Simulation summary

(100)-oriented CoRu surface in Pmma, no. 51; r²SCAN; E<sub>vac</sub> − E<sub>F</sub> 4.86 eV